| Formula | System | Method | Remark | Result |
|---|---|---|---|---|
| CNH adsorbed on (110)-oriented, Al/Ni-terminated NiAl after prior adsorption of 6.4 CN per nm² | slab cell with a surface area of 0.94 nm² | r2SCAN+rVV10//rev-vdW-DF2 | the same calculation in rev-vdW-DF2 missed its lab check on clean surfaces; the layer rearranges into a higher form than its reference, and a lower one may exist | formation energy relative to CH4(g), NH3(g) and H2(g) 2.95 eV; weakening of adsorption relative to the clean surface (positive if weaker) 0.83 eV |
| CH3CHCH on Mo(111) | - | rev-vdW-DF2 | this method missed its lab check | ΔE_f [CH4(g)/H2(g) reference] 1.75 eV |
| adsorbed cyclo-C(CHC)CHCHCHCH on the (0001) surface of cobalt | - | r2SCAN+rVV10//rev-vdW-DF2 | the same calculation in rev-vdW-DF2 missed its lab check; its magnetic state may differ from rev-vdW-DF2's | ΔE_f [CH4(g)/H2(g) reference] 8.18 eV |
| F_O in a-Ga2O3 | O position with first-shell Ga at 1.90, 1.90, 1.98 Å in the undefected host, E_F at the CB minimum, (1/2)F2 and (1/2)O2 as energy references | HSE06 (relaxed in HSE06) | a learned potential made the glass; not checked against measurements; one site in one model | formation energy in charge state +1 0.35 eV; formation energy in charge state -1 0.23 eV |
| CH3CH(CH3)NCH(O)CHNCH(CH3)CH3 on Ni(111) | - | optB88-vdW//rev-vdW-DF2 | the same calculation in rev-vdW-DF2 missed its lab check | formation energy with CH4(g), NH3(g), H2O(g) and H2(g) as reference species 6.37 eV |
| atomic N adsorbed on Si-terminated C54-TiSi2(111) | - | RPBE//rev-vdW-DF2 | the same calculation in rev-vdW-DF2 missed its lab check | ΔE_f [NH3(g)/H2(g) reference] 0.11 eV |
| Al(CH3) adsorbed on the Al/Sc-terminated (111) surface of Al3Sc precovered with Al at 13.8 nm⁻² | slab cell with a surface area of 1.16 nm² | r2SCAN+rVV10//rev-vdW-DF2 | the same calculation in rev-vdW-DF2 missed its lab check on clean surfaces | E_form (ref. Al(s), CH4(g), H2(g)) 0.41 eV; weakening of adsorption relative to the clean surface (positive if weaker) 0.38 eV |
| Ru(CH2CHCCH2)(PhEt) adsorbed on Ru(10-15) | PhEt: ethylbenzene | RPBE//rev-vdW-DF2 | the same calculation in rev-vdW-DF2 missed its lab check; some starts fell apart, so it may be short-lived | E_form (ref. Ru(s), CH4(g), H2(g)) 12.37 eV |
| SiH2N(CH3)2 adsorbed on Si/Ti-terminated Ti5Si3(0001) | - | RPBE//rev-vdW-DF2 | the same calculation in rev-vdW-DF2 missed its lab check; the program warned about an electronic state | formation energy with CH4(g), NH3(g), SiH4(g) and H2(g) as reference species 0.41 eV |
| H adatom on the Ir(111) surface with an initial CO areal density of 7.8 nm⁻² | slab cell with a surface area of 1.03 nm² | rev-vdW-DF2 | this method missed its lab check on clean surfaces | formation energy with H2(g) as the reference state -0.38 eV; weakening of adsorption relative to the clean surface (positive if weaker) 0.12 eV |
| single N-for-O substitution in a low-density model of amorphous InGaZnO4 at 4.75 g/cm³ | O site with Ga–O = 1.83 Å and In–O = 2.10, 2.21 Å before defect formation, E_F = E_CBM, chemical potentials from ½N2 and ½O2 | HSE06 | a learned potential made the glass; not checked against measurements, and a related check on crystals missed; one site in one model | formation energy in charge state +1 6.30 eV; formation energy in charge state -1 4.05 eV |
| CCCCC/t-WSi2(112) (Si-terminated) | - | RPBE//rev-vdW-DF2 | the same calculation in rev-vdW-DF2 missed its lab check; the surface itself rearranges | ΔE_f [CH4(g)/H2(g) reference] 10.09 eV |
| an O vacancy holding one H in amorphous In-Ga oxide (In:Ga = 3:1) | mean over sites, Fermi level at the conduction band minimum, against ½O2 and ½H2 | HSE06 | a learned potential made the glass; not checked against measurements | formation energy in charge state +1 2.91 eV |
| self-trapped holes (a peroxide at charge +2) in amorphous In-Ga oxide (In:Ga = 1:1) | on atoms within a few Å of an O site at the top of the valence band, originally bonded to Ga at 1.85 Å, In at 2.06 Å, In at 2.16 Å, Fermi level at the conduction band minimum, against the perfect film | r2SCAN | a learned potential made the glass; not checked against measurements, and a related check on crystals missed; a single hole may be bound too weakly; one site in one model | formation energy in charge state +1 1.63 eV |
| Ta((CH3)3CN)(N(CH3)2)2N adsorbed on N-terminated ε-TaN(10-11) | - | RPBE//rev-vdW-DF2 | the same calculation in rev-vdW-DF2 missed its lab check | E_form using solid Ta and CH4, NH3 and H2 gases as references 5.41 eV |
| Al(CH3)Cl adsorbed on Al/Ir-terminated IrAl(110) | - | rev-vdW-DF2 | this method missed its lab check | E_form using solid Al and CH4, HCl and H2 gases as references -2.41 eV |